AgCuIn₂Bi₂ (F222) was studied in BEEF-vdW, where its D(E) averaged from about 0.2 eV below to about 0.2 eV above E_F equals 0.392 states/eV per atom.

Within HISS, a Hf-on-Sc substitution (Hf_Sc) (8-fold site) in Sc₄IrCoNi₂ (R3̄m) (sublattice concentration 1/16) is found to have a D(E) averaged from about 0.4 eV below to about 0.4 eV above E_F of 0.459 states/eV per atom.

Within DFT-LDA, a sheet of SiSbTe3 (R-3) (2 layers) is found to have a conduction band minimum below the vacuum level of 4.30 eV.

Within MACE-MPA-0 (machine-learned potential), a B-on-N substitution (B_N) (next to 6 Nb) in Nb₃MoN₄ (P6̄m2) (sublattice concentration 1/16) is found to have an energy of substitution of 1.06 eV.

Within r²SCAN, the (110) surface plane of Fe₂AgAl₃ (P4/mmm) (slab thickness = 8.1 Å) (remark: doubtful) is found to have a work function of 4.62 eV.

Within r²SCAN+rVV10, S substituting for Se (next to 3 In and 1 Mg) in MgMnIn4Se8 (R3m) (1 in 16) (remark: not the ground state) is found to have a D(E) averaged from about 0.4 eV below to about 0.4 eV above E_F of 0.098 states/eV per atom, a spin polarization P close to the Fermi level of 92.68 %, a total spin magnetic moment of the cell of 9.971 μ_B and a maximum site-projected spin moment of 4.499 μ_B.

The (100) surface of CuNb2O6 (P-1) (7.3 Å film) was studied in HLE16 (remark: not the ground state), where its maximum site-projected spin moment equals 0.485 μ_B.

NbSe₂ (P6₃/mmc) was studied in HSE06+D3(BJ), where its D(E) averaged from about 0.4 eV below to about 0.4 eV above E_F equals 0.520 states/eV per atom.

Within MACE-MPA-0 (machine-learned potential), a S-on-Se substitution (S_Se) in NpOSe (P4/nmm) (sublattice concentration 1/8) is found to have an energy of substitution of -0.12 eV.

Within DFT-LDA, neutral Sc on the Zr site (Sc_Zr) in ScZrS (P4/nmm) (24-atom supercell) is found to have a D(E) averaged from about 0.4 eV below to about 0.4 eV above E_F of 0.812 states/eV per atom.

Within r²SCAN, a neutral Mg monovacancy (V_Mg) in Mg₂LaSi₂ (I4/mmm) (25 atoms per supercell, pure elements as reference) is found to have a formation energy E_f of 1.40 eV.

The (001) surface plane of AuO (C2/c) (slab thickness = 10.2 Å) was studied in mBEEF, where its D(E) averaged from about 0.2 eV below to about 0.2 eV above E_F equals 0.702 states/eV per atom.